[HSE06, of the electrons alone, at long wavelengths] O8TeTi3 [No. 13]: refractive index anisotropy (Δn) = 0.165, refractive index = 2.390
[r2SCAN meta-GGA] LuZrCdTl5 [P4mm] (remark: the magnetic order is undecided): largest site-resolved magnetic moment = 0.27 Bohr magnetons, saturation magnetization = 0.04 T, absolute spin polarisation at the Fermi level = 1 %, E(lowest non-FM order) − E(FM) = 3 meV per magnetic atom
[a photodiode's simulation (drift-diffusion, with HSE06's gap and carriers and r2SCAN+rVV10's spectrum)] SbSe2 [No. 12]: photodiode 3 dB bandwidth = 5.23 GHz, bandwidth × quantum efficiency = 3.49 GHz, saturation photocurrent density = 3220.6 A/cm², QE at 980 nm = 67 %
[r2SCAN+rVV10] MgP2Zn2 [No. 164]: formation energy from the elements = -0.5 eV per atom